DFT results

| Compound | Space group | Functional | Formation enthalpy [eV/atom] |
|---|---|---|---|
| LiCeZnAs2 | P3m1 | r2SCAN | -1.1 |
| KNbCl6 | C2/c | r²SCAN+rVV10 | -1.8 |
| tetragonal UFe2Ni | P4/mmm, No. 123 | r2SCAN | 0.0 |
| BiIn4SnSe8 | R3m | r²SCAN+rVV10 | -0.5 |
| rhombohedral Na2AgInI6 | R3, No. 146 | r²SCAN+rVV10 | -0.9 |
| tetragonal SrPt2Zn9 | I4_1/amd, No. 141 | r2SCAN | -0.4 |
| CsRbTl2I8 | I-4 | r²SCAN+rVV10 | -0.8 |
| monoclinic Ta5Se8 | C2/m, No. 12 | r2SCAN | -0.9 |